Crystal	Symmetry	Case	Theory	Remark	Result
FePtCu (100) surface	Imm2	film 6.7 angstroms in thickness	HSE	-	density of states N(E) averaged over approximately EF ± 0.2 eV 0.267 states/eV per atom; spin polarization around the Fermi energy -12.33 %; highest spin moment of any atom 3.512 μ_B
Zr2S	P6_3/mmc	Kr_i^0 defect, 24-atom supercell	HSE12	-	density of states N(E) averaged over approximately EF ± 0.4 eV 0.350 states/eV per atom
HfPtS3Se	-	2D sheet	r2SCAN+D3(BJ)	doubtful	EA 5.23 eV
LiC2HO2	P-1	As substituting for O (site 2 of 2), 1 in 16	r²SCAN	-	substitution energy 5.57 eV
D019 Fe3Ga (10-10) surface	P6_3/mmc	film 13.2 angstroms in thickness	r²SCAN	-	density of states N(E) averaged over approximately EF ± 0.2 eV 0.618 states/eV per atom; spin polarization around the Fermi energy -38.38 %; highest spin moment of any atom 2.752 μ_B
Ba2ZrTaO6	Fm-3m	-	SG4	-	VRH Poisson's ratio 0.278; vL (polycrystal) 6.277 km s⁻¹; vt (polycrystal) 3.481 km s⁻¹; Debye characteristic temperature from elastic data 478.4 K
Rb2CoI4	P2_1/m	-	r²SCAN	-	length of lattice vector a 7.755 angstrom; b-axis lattice constant 8.163 angstrom; c-axis length 10.37 angstrom
ordered Cd0.75Zn0.25S0.75Te0.25	P1	Ag_Cd defect (site 2 of 6), on 1 of 12 sublattice sites	HSE	doubtful	theoretical largest Eg near the Fermi energy 1.091 eV
Y3Co2Sn3 (010) surface	C2/m	film 8.6 angstroms in thickness	r²SCAN	-	avg. NN distance rNN 2.680 angstrom; film thickness (nucleus to nucleus) 6.929 angstrom; minimum interatomic distance 2.430 angstrom
ScCd3InO6	R3m	-	HSE	-	theoretical largest Eg near the Fermi energy 1.766 eV; theoretical HOMO-LUMO energy gap ΔEHL 1.766 eV
Hf2Ti3C4	C2/m	O_C defect (next to 1 Hf and 5 Ti), on 1 of 12 sublattice sites	N12	-	density of states N(E) averaged over approximately EF ± 0.4 eV 0.324 states/eV per atom
Rb2BaSn2Se4	C2/m	(100) surface, 8.1 Å film	GGA-PBEsol	-	E_vac − E_VBM 4.78 eV